* ordered Mg0.2Cd0.2Hg0.6S (R3m, No. 160), (11-20) surface plane, film thickness 8.3 Å: HSE06 computed band gap Eg 2.11 eV
* CoAuSn4 (R-3m): PBEsol (remark: without LO-TO splitting) maximum zone-center phonon frequency (no LO-TO splitting) 187 cm⁻¹
* Pt9Sn2Sb (P4/mmm, No. 123), neutral Sn interstitial, 24-site supercell: HSE06 N(E) within ~0.4 eV of EF 0.407 states/eV per atom
* Pd7Cu5 (C2/m, No. 12), (100) surface plane, film thickness 7.2 Å: PBEsol (remark: doubtful: the cells may differ in a second way, such as a distortion that only some of them made, so their differences needn't come from the stated change) N(E) within ~0.2 eV of EF 1.487 states/eV per atom
* CoNi2Cu (P4/mmm, No. 123), (110) surface plane, film thickness 7.0 Å: LDA N(E) within ~0.2 eV of EF 1.139 states/eV per atom, spin polarization ratio near the Fermi energy -62.96 %, maximum site-projected spin moment 1.802 μ_B
* BaMgSi (Pnma, No. 62), (010) surface plane, film thickness 11.9 Å: HISS+SOC computed band gap Eg 0.45 eV
* Cu3VS3Se (R3m, No. 160), substitutional Br impurity at the S site, substitution level 1/12: HSE06 computed largest Eg near the Fermi energy 1.625 eV, computed occupied-unoccupied gap 1.625 eV, net spin magnetisation per cell 1 μ_B, maximum site-projected spin moment 1.035 μ_B
* CaNb2Ru3 (P4/mmm, No. 123), substitutional W impurity at the Nb site, substitution level 1/8: PBEsol energy of substitution 1.09 eV
* ordered Mg0.2Cd0.8S (I-4m2, No. 119), neutral Cd interstitial, 30-site supercell: HSE06 computed largest Eg near the Fermi energy 1.300 eV, computed occupied-unoccupied gap 0.000 eV
* Co2In3 (P-3m1, No. 164), neutral In vacancy (11-fold site), 30-site supercell: HISS (remark: doubtful) net spin magnetisation per cell 20.04 μ_B
* NbSn3S7Se (P3m1, No. 156), substitutional Bi impurity at the Sn site (site 3 of 3), substitution level 1/9: rVV10 N(E) within ~0.4 eV of EF 0.266 states/eV per atom
* LaPt2ZnSi (P4/nmm), (100) surface, 8.4 Å film: HSE06 computed band gap Eg 0.00 eV
* Zr4Ni4LiAg (P4/m): r2SCAN calculated density 7.159 g cm⁻³, average nearest-neighbor distance 2.659 angstrom, lattice parameter a 7.193 angstrom, cell length c 3.203 angstrom, average distance from Ag to its 14 nearest neighbors 3.029 angstrom, average distance from Li to its 14 nearest neighbors 3.073 angstrom
* Ag8Ga (I4/mmm, No. 139), (100) surface plane, film thickness 8.5 Å: rev-vdW-DF2 workfunction 4.51 eV
* Nb4W2Mo3 (P-3m1): PBEsol second-order elastic constant C33 352.9 GPa, second-order elastic constant C44 117.0 GPa, ν (Hill average) 0.323, speed of sound (longitudinal, polycrystalline) 5.672 km s⁻¹, vt (polycrystal) 2.900 km s⁻¹, elastic-constant Debye temperature TD 381.6 K
* BeZn3S2Se2 (R3m, No. 160), (11-20) surface plane, film thickness 5.7 Å: HSE06 conduction band minimum below the vacuum level 3.34 eV
* AuPSe4 (P-1, No. 2), substitutional Te impurity at the Se site (site 3 of 4), substitution level 1/24: PET-OMat-S+D3(BJ) (machine-learned potential) energy of substitution 0.31 eV
* Pb6S5Te (P2/m), (110) surface, 7.3 Å film: HSE06 ionization energy 5.49 eV
* Mn2CoO6 (P-31m): r²SCAN+D3(BJ) V/N 10.4 Å³ per atom
* CrB-type NbB, (100) surface plane, film thickness 4.9 Å: optB88-vdW N(E) within ~0.2 eV of EF 0.783 states/eV per atom
* Mg2ZnV2O8 (C2/m, No. 12): HSE06 G_VRH 63.00 GPa, modulus of elasticity (Hill average) 161.7 GPa, ΔH_mix relative to Mg3V2O8 (R-3m) and Zn3V2O8 (R-3m) -1.836 meV/atom, ν (Hill average) 0.283, speed of sound (longitudinal, polycrystalline) 7.231 km s⁻¹, vt (polycrystal) 3.976 km s⁻¹
* TlBC4N4 (C2/c), Si substituting for C, 1 in 16: PBEsol (remark: doubtful: it relaxed to a cell whose proportions differ from the given one's by over 8%) energy of substitution 1.48 eV
* TiV4Mo (Cmmm, No. 65): PBEsol speed of sound (longitudinal, polycrystalline) 6.174 km s⁻¹, vt (polycrystal) 2.844 km s⁻¹, elastic-constant Debye temperature TD 397.4 K
* Pt5PdCu6 (P2/m, No. 10), (001) surface plane, film thickness 6.5 Å: r2SCAN workfunction 5.34 eV
* Au5In5Sn2Bi3 (R3m, No. 160): r2SCAN lattice parameter a 4.657 angstrom, cell length c 61.77 angstrom
* Sr3Bi2Se6 (R-3m, No. 166), neutral Se vacancy (next to 3 Bi and 3 Sr), 33-atom supercell, referenced to the pure elements: HSE06+D3(BJ) (remark: doubtful: it includes the strain energy of another functional's geometry) ΔEf 3.30 eV
* LaIrZn (P-6m2, No. 187), (11-20) surface plane, film thickness 4.3 Å: HSE06 computed band gap Eg 0.00 eV
* Co2PtNi8 (C2/m, No. 12), (001) surface plane, film thickness 5.4 Å: vdW-DF-C09 workfunction 3.94 eV
* BaMgF4 (Cmcm), (010) surface, 21.6 Å film: PBEsol surface energy σ 0.28 J m⁻²
* Sc2ZrAl6 (P6/mmm), (10-10) surface, 6.6 Å film: r²SCAN+rVV10 workfunction 4.32 eV
* La4H8BrCl3 (Pm, No. 6): r²SCANh (remark: doubtful: it includes the strain energy of another functional's geometry) ΔH_mix relative to LaH2Br (R-3m) and LaH2Cl (R-3m) 0.345 meV/atom
* Hf5ZrMnZn5 (Imm2, No. 44): r²SCAN+rVV10 computed band gap Eg 0.00 eV